Simulation summary

Task: estimate the TASK result for interstitial H near the interface of HfO2 on GaN(0001) (1.3 Å into the amorphous HfO2 from interface 1, the Ga face, (0001), of GaN against HfO2, bonded to 1 O at charge +1, bonded to 2 Hf at charge -1) (remark: one site in one model; includes a wider rearrangement of the stack; the H stays a proton, with its electrons on the stack's own atoms; not converged with the cell's size; the same calculation in HSE06 missed its lab check).
Answer: effective electron correlation energy, U_eff, of the defect in charge state 0 -2.69 eV

Q: What does TASK give for near-interfacial interstitial C in a stack of nitrided SiO2 on the polar faces of 4H-SiC (2.2 Å into the amorphous SiO2 from interface 2, the C face, (000-1), of 4H-SiC against nitrided SiO2, bonded to 1 O + 1 Si at charge +2, bonded to 1 O + 2 Si at charge -2) (remark: one site in one model; includes a wider rearrangement of the stack; not converged with the cell's size; the same calculation in HSE06 missed its lab check)?
A: The effective electron correlation energy, U_eff, of the defect in charge state +1 is -0.98 eV.

Task: estimate the r2SCAN+rVV10 result for interstitial O near the interface of amorphous Al2O3 on monolayer MoS2 (2.1 Å into the amorphous Al2O3 from interface 1, bonded to 1 Al + 1 O at charge +2, bonded to 2 Al + 1 H at charge -2) (remark: one site in one model; the defect moves or rebonds away from this site; its depth differs with its charge; the same calculation in HSE06 missed its lab check).
Answer: effective electron correlation energy, U_eff, of the defect in charge state 0 1.50 eV

Q: What does TASK give for nitrogen vacancy (V_N) close to the interface between amorphous Al2O3 and amorphous Si3N4 (4.1 Å from interface 2 in a-Si3N4, coordinated by 2 Si) (remark: one site in one model; its rebonding leaves an atom further out short of a bond; not converged with the cell's size; the same calculation in HSE06 missed its lab check)?
A: The effective electron correlation energy, U_eff, of the defect in charge state +2 is -0.54 eV.

Task: estimate the r2SCAN+rVV10 result for an O vacancy near the interface of amorphous Al2O3 on SnO(001) (0.8 Å into the amorphous Al2O3 from interface 2, at a site bonded to 2 Al) (remark: one site in one model; includes a wider rearrangement of the stack; not converged with the cell's size; a lower structure may be missing; the same calculation in HSE06 missed its lab check).
Answer: effective electron correlation energy, U_eff, of the defect in charge state +1 -0.37 eV

Q: What does DFT-r2SCAN give for an O vacancy near the interface of HfO2/SiO2 on Si(001) (model 2) (located 4.6 Å into the amorphous HfO2 film from interface 3, the second SiO2/HfO2 interface, bonded to 3 Hf atoms) (remark: one site in one model; not converged with the cell's size; a lower structure may be missing; the same calculation in HSE06 missed its lab check)?
A: The effective electron correlation energy, U_eff, of the defect in charge state +1 is -0.32 eV.

Q: What does DFT-HSE06 give for an O-vacancy defect near the SiO2/Si0.25Ge0.75(001) interface, Si0.25Ge0.75 strain-free (0.0 Å from interface 1 in a-SiO2, coordinated by 2 Si) (remark: one site in one model; this method missed its lab check)?
A: The effective electron correlation energy, U_eff, of the defect in charge state -1 is -2.22 eV.

Q: What does HISS give for interstitial H near the SiO2/Ge(001) interface (d = 1.0 Å from interface 2 into a-SiO2, bonding: 1 O (q = +1), 1 O (q = -1)) (remark: one site in one model; includes a wider rearrangement of the stack; the H stays a proton, with its electrons on the stack's own atoms; the same calculation in HSE06 missed its lab check)?
A: The effective electron correlation energy, U_eff, of the defect in charge state 0 is 0.25 eV.

Q: What does DFT-r2SCAN give for an Al vacancy near the interface of SiO2 on the polar faces of Al0.25Ga0.75N (depth 3.9 Å in Al0.25Ga0.75N, interface 2 = N-polar (000-1) Al0.25Ga0.75N meeting SiO2, 4 N nearest neighbours) (remark: one site in one model; the defect moves or rebonds away from this site; not converged with the cell's size; a broken-symmetry spin state; the same calculation in HSE06 missed its lab check)?
A: The effective electron correlation energy, U_eff, of the defect in charge state +2 is -0.47 eV and the effective electron correlation energy, U_eff, of the defect in charge state +1 is -0.02 eV.

Task: estimate the TASK result for Zn-on-Al substitutional defect near the amorphous Al2O3/amorphous InGa3Zn2O8 heterointerface (0.7 Å from interface 1 in a-Al2O3, coordinated by 6 O) (remark: one site in one model; involves a charge at which the stack's own anions bond to each other; not converged with the cell's size; the same calculation in HSE06 missed its lab check).
Answer: effective electron correlation energy, U_eff, of the defect in charge state 0 0.87 eV

Q: What does DFT-r2SCAN give for O_i defect in amorphous In-Zn oxide, cation ratio In:Zn = 1:5 (site that relaxes to a peroxide ion in charge state 0, with one O bonded to two In at 2.16 and 2.21 Å and the second O to two Zn at 1.97 and 2.00 Å) (remark: a learned potential made the glass; not checked against measurements, and a related check on crystals missed; a single hole may be bound too weakly; one site in one model; includes a lasting rearrangement of the glass; a lower form of another sort isn't counted)?
A: The effective correlation energy U is -0.16 eV.

Q: What does TASK give for oxygen at an interstitial site near the junction of monoclinic-phase HfO2(001) and amorphous SiO2 (2.1 Å into the monoclinic HfO2 from interface 1, bonded to 1 O at charge +2, bonded to 1 Hf + 2 Si at charge -2) (remark: one site in one model; includes a wider rearrangement of the stack; the defect moves or rebonds away from this site; not converged with the cell's size; the same calculation in HSE06 missed its lab check)?
A: The effective electron correlation energy, U_eff, of the defect in charge state -1 is -1.24 eV.